Calculated properties

LaNiC2 [Amm2], r2SCAN structure, axes a < b < c; r2SCAN with spin–orbit coupling; ballistic conductance per unit area across the (001) plane: 0.355 ×10¹⁵ S/m²; ballistic conductance per unit area across the (100) plane: 0.532 ×10¹⁵ S/m²; ballistic conductance per unit area across the (010) plane: 0.423 ×10¹⁵ S/m²; ballistic conductance per unit area across the (110) plane: 0.502 ×10¹⁵ S/m²; ballistic conductance per unit area across the (101) plane: 0.502 ×10¹⁵ S/m²; ballistic conductance per unit area across the (011) plane: 0.390 ×10¹⁵ S/m²
centrosymmetric orthorhombic (Pbcn) Hf0.5Zr0.5O2 with Gd dopants on 6.25% and Ta dopants on 6.25% of the metal sites, cell and ions relaxed to zero stress, single Hf14Zr14Gd2Ta2O64 SQS cell; HSE06 on r2SCAN+rVV10 geometries (remark: not checked against measurements; 4f levels left out); shift of the highest occupied level from its position in the polar Pca2_1 phase, using anion alignment: -0.32 eV; conduction band minimum relative to that of the polar Pca21 phase (aligned at the anions): 0.19 eV
single nickel adatom on a bare TiN(100) surface; RPBE (remark: the same calculation in r2SCAN+rVV10 missed its lab check on barriers; the program warned about an electronic state); adatom migration barrier for hopping in the most favourable direction: 0.416 eV
clean NiAl(110), C atom (bonded to 2 H, N and C) of intact adsorbed HNEtMe, adsorption density 1.08 nm⁻²; r2SCAN ΔSCF on r2SCAN+rVV10 geometries (remark: its lab check passed, but had no case like this; the hole is probably overscreened in this small cell); carbon 1s electron binding energy below the Fermi level after calibration against a single experimental peak: 286.06 eV
aqueous [Zr(NH3)(OH)2(H2O)5]²⁺, dodecahedral, singlet; B3LYP-D4/C-PCM with no outer waters; r(Zr–NH₃): 2.361 Å; shortest distance from Zr to a coordinated hydroxide oxygen: 2.003 Å; d_max(Zr–OH): 2.012 Å; d_min(Zr–OH2): 2.300 Å; maximum Zr–O distance to coordinated water: 2.415 Å
*CH3CHCH → *CH2CHCH + *H on the Hf/N-terminated HfN(100) facet; rev-vdW-DF2 (remark: not checked against measurements; the program warned about an electronic state); ΔrE for separately adsorbed species: -0.15 eV
cubic yttria [Ia-3], Ce_Y, lattice site of multiplicity 8 and Wyckoff letter a, bonded to 6 O, bond lengths averaging 2.28 Å; r²SCAN; nearest-neighbour Ce–O distance, charge state 0: 2.38 Å; Ce displacement from the ideal lattice site, charge state 0: 0.00 Å; nearest-neighbour Ce–O distance, charge state -1: 2.38 Å; Ce displacement from the ideal lattice site, charge state -1: 0.12 Å
wurtzite Al0.917Ga0.083N, 180° domain wall, (10-10) wall plane, zigzag inversion domain boundary (IDB*), single random configuration of 216 sites; r2SCAN+rVV10; mean bond length dav of Al away from the domain wall: 1.889 Å; mean bond length dav of Ga away from the domain wall: 1.942 Å; mean bond length dav of Al in the domain-wall layer: 1.883 Å; mean bond length dav of Ga in the domain-wall layer: 1.939 Å
surface reaction CHC(C)C_ads → CHCC_ads + C_ads over Ru(10-15); harmonic transition-state theory on rev-vdW-DF2 (remark: this method missed its lab check on barriers); log10 of the forward rate constant in s⁻¹ at 200 °C: 7.3; log10 of the forward rate constant in s⁻¹ at 300 °C: 8.3; log10 of the forward rate constant in s⁻¹ at 400 °C: 9.1; log10 of the reverse reaction rate per site in s⁻¹ at unit coverages and 300 °C: -2.6
a CuInP2S6-type monolayer of CuInP2S6, at +1% biaxial strain, relaxed from a polar start, dipole pointing up; r²SCAN (remark: not checked against measurements); a: 6.175 Å; vertical centre-to-centre distance between the highest and lowest atoms: 3.35 Å; out-of-plane polarization P_2D (positive upward): 4.500 pC/m; step in the planar-averaged electrostatic potential, upper vacuum minus lower: 0.508 V; mean in-plane 2D stress (positive if tensile): 0.89 N/m
hydroxylated m-HfO2(-111) with terminal and bridging OH coverages of 2.3 and 2.3 nm⁻², C atom (bonded to 3 H and N; one of 4 alike) of intact adsorbed SiMe2(NMe2)2, adsorption density 0.76 nm⁻²; r2SCAN ΔSCF on r2SCAN+rVV10 geometries (remark: its lab check passed, but had no case like this); EB(C 1s) (adsorbate-free surface E_vac = 0, calibrated to one experimental line): 290.55 eV
HCHO adsorbed on the Co/Si termination of CoSi2(110); r2SCAN+rVV10//rev-vdW-DF2 (remark: the same calculation in rev-vdW-DF2 missed its lab check on binding energies); harmonic-oscillator adsorption free energy at 10 Pa, 200 °C: -0.87 eV; harmonic-oscillator adsorption free energy at 10 Pa, 300 °C: -0.61 eV; harmonic-oscillator adsorption free energy at 10 Pa, 400 °C: -0.35 eV
the transition state of the gas-phase ligand exchange Ga(C2H5)3 + SiH2Cl2 → Ga(C2H5)2Cl + SiH2ClCH2CH3, singlet path; ωB97X-D3(BJ); imaginary-mode wavenumber (magnitude): 131 1/cm; r(Ga–Si) for the extra bond linking the two reactants: 2.81 Å; Mayer bond order of the additional Ga–Si bond between the two reactants: 0.12; net charge of the first reactant fragment from Hirshfeld population analysis: 0.18 e
solid W(C5H4tBu)2H2, molecular crystal, space group P-1, 2 formula units per primitive cell, hypothetical packing copied from the Mo analogue; rev-vdW-DF2 (remark: this method missed its lab check on differences between like compounds; this functional's sublimation energies depend on the pseudopotentials); static energy of sublimation ΔE_sub, phonons and molecular vibrations excluded: 121.9 kJ/mol; ΔH_sub(298 K) estimated as ΔE_static − 2RT: 116.9 kJ/mol; rigid-molecule static sublimation energy (in-crystal molecular geometry): 124.0 kJ/mol; molecular relaxation energy (gas-phase minimum minus isolated molecule at its crystal geometry): -2.2 kJ/mol
AlN(10-10) with one OH on each surface Al atom and one H on each surface N atom, C atom (in C3H9Si; bonded to 3 H and Si; one of 3 alike) of the adsorbed product of the step O-H* + SiMe3(NMe2) → O-SiMe3* + HNMe2, adsorption density 1.08 nm⁻²; PBEsol ΔSCF on r2SCAN+rVV10 geometries (remark: not checked against measurements; the surface is metastable, as it has a lower form; the product may have lower forms); ΔEB(C 1s) relative to C bound to one Si and 3 H in gaseous (CH3)3SiN(CH3)2: -0.99 eV
splitting of an adsorbed H2 molecule into 2 H adatoms on B-precovered Ir(111), B coverage 23.3 nm⁻², periodic surface cell of 1.03 square nanometres; r2SCAN+rVV10//rev-vdW-DF2 (remark: the same calculation in rev-vdW-DF2 missed its lab check on clean surfaces' barriers; the search may have missed a lower arrangement of the layer); barrier height from the adsorbed reactant to the transition state: 0.27 eV; Ea,rev (from separately adsorbed products): 1.62 eV; transition-state energy referenced to the vapor-phase reactant: 0.18 eV